Computed values

Compound	System	Theory	Vertical displacement of OH at 73.22 fs [angstrom]
rearranged form of bare monoclinic HfO2(001), then modified (added HCl: 0.9 per nm²)	recoil ejection of OH from the surface, kick along the outward normal to the group OH as a whole, which has 2 O-Hf bonds to the surface and whose O lies 0.94 Å below the highest atom, 1.06 nm² cell at 0 K, one trajectory after a recoil of 7.646 eV	r2SCAN molecular dynamics	3.50